Calculated properties

| compound | space group | system | theory | remark | result |
|---|---|---|---|---|---|
| hexagonal AuScO2 | P63/mmc | +3% (0001) biaxial strain, out-of-plane dimension fixed | DFT (PBEsol) | - | hole effective mass (harmonic mean over directions) 0.735 m0; total energy per atom referenced to zero strain 19.71 meV per atom; mean in-plane normal stress in the tension-positive convention 7.495 GPa |
| tetragonal AlVSe4 | I-4 | - | DFT (PBEsol) | doubtful: the gap is so narrow that the bands may be inverted | hole effective mass (harmonic mean over directions) 0.560 m0 |
| rhombohedral ordered Sn1.5Ge1.5N4 | R-3m | (0001)-plane biaxial strain: +2.25% | GLLB-SC | doubtful | hole effective mass (harmonic mean over directions) 1.262 m0 |
| trigonal S | P3221 | - | PBE+D3(BJ) | - | hole effective mass (harmonic mean over directions) 0.812 m0 |
| monoclinic In5Al2N7 | C2 | (001)-plane biaxial strain: +0.8% | DFT (PBEsol) | - | hole effective mass (harmonic mean over directions) 0.193 m0; total energy per atom referenced to zero strain 1.140 meV per atom; mean in-plane normal stress in the tension-positive convention 1.740 GPa |
| orthorhombic YScAlN3 | Imm2 | [001] axis strained uniaxially by +1.2% | r2SCAN meta-GGA | - | hole effective mass (harmonic mean over directions) 0.401 m0; total energy per atom referenced to zero strain 1.857 meV per atom; σ (uniaxial, tension positive) 4.403 GPa |
| monoclinic Cs2HfS3 | P21/m | [001] axis strained uniaxially by -2.25% | GLLB-SC | doubtful | hole effective mass (harmonic mean over directions) 0.965 m0 |
| orthorhombic BaPbTi2O6 | Amm2 | (001)-plane biaxial strain: +0.75% | DFT (PBE) | - | hole effective mass (harmonic mean over directions) 1.458 m0; total energy per atom referenced to zero strain 1.393 meV per atom; mean in-plane normal stress in the tension-positive convention 2.288 GPa |
| tetragonal LaYAl2O6 | P4/mmm | - | BLYP | doubtful | hole effective mass (harmonic mean over directions) 0.892 m0 |
| Ba4Y2ScSbSe10 | Cm | - | optB88-vdW | - | hole effective mass (harmonic mean over directions) 2.200 m0 |
| InGaAlP3 | P3m1 | +3.6% shear strain between [1-100] and [0001] | DFT-LDA | - | hole effective mass (harmonic mean over directions) 0.250 m0; total energy per atom referenced to zero strain 3.420 meV per atom; shearing stress (τ) 1.428 GPa |
| W2S3Se | - | sheet, +2% biaxial strain in its plane | DFT (PBE) | - | hole effective mass (harmonic mean over directions) 1.894 m0; total energy per atom referenced to zero strain 11.49 meV per atom; mean in-plane 2D stress (positive = tensile) 3.097 N/m |